First-principles data

bimolecular step Ti(N(CH3)2)2Cl2(ad) + AlCl2(ad) → Ti(N(CH3)2)2Cl(ad) + AlCl3(ad) on the Al-terminated γ-TiAl(110) slab by harmonic transition-state theory on RPBE//rev-vdW-DF2 => log10(kf/s⁻¹) at 200 °C, per site at unit coverages 6.6, log10(kf/s⁻¹) at 300 °C, per site at unit coverages 7.6, log10(kf/s⁻¹) at 400 °C, per site at unit coverages 8.3, log10 of the site-normalized backward rate constant in s⁻¹ at unit coverages, 300 °C 4.9